## Si(001)-2×1 with all other surface sites capped by H, band of the scissor of NH2 bonded to Ge (one mode per cell) at the reacting site after the step NH3(g) → NH2* + H* (at the two atoms of one dimer (bare Ge and bare Ge)), cell area 2.4 nm²
rev-vdW-DF2 results
remark: not checked against measurements; the product may have lower forms
out-of-plane IR intensity per cell: 2.2 km/mol

## hydroxylated α-cristobalite SiO2(101) (single silanols, 4.9 OH/nm²), band of the twist of CH2 bonded to C and Si (mixed with the rock of CH3 bonded to C; the lower in wavenumber of 2 such; one mode per cell) at the reacting site after the step O-H* + Si(nPr)Cl3 → O-Si(nPr)Cl2* + HCl, cell area 1.6 nm²
DFT-PBEsol results
remark: not checked against measurements; the product may have lower forms; rough, from few k-points
IR intensity per cell summed over both in-plane directions: 11 km/mol

## β-Si3N4(0001) (NH2: 6.0 nm⁻², NH: 6.0 nm⁻²), band of the symmetric Si-N stretch of NH bonded to two Si (mixed with the rock of CH3 bonded to Si; symmetric Si-C stretch of CH3 bonded to Si; one mode per cell) at the reacting site after the step N-H* + SiMe2(NMe2)2 → N-SiMe2(NMe2)* + HNMe2, cell area 1.5 nm²
DFT-PBEsol results
remark: not checked against measurements; the product may have lower forms; less sure, as it couples to atoms that were held
out-of-plane IR intensity per cell: 1.1 km/mol